rhombohedral ScRbO$_2$ [R-3m, rhombohedral] by r²SCAN → heat of formation -2.93 eV atom⁻¹